We ran r2SCAN+rVV10 on CaCl2O4 in Ccce, #68 (at a temperature of 300 K) and found that its frequency below which heat is carried (50%) is 70 cm-1 and its frequency below which heat is carried (90%) is 200 cm-1.
When CuSm2RbS4 in Cmcm, #63 (at a temperature of 600 K) is calculated with r²SCAN, the frequency below which heat is carried (50%) is 41 cm-1 and the frequency below which heat is carried (90%) is 92 cm-1.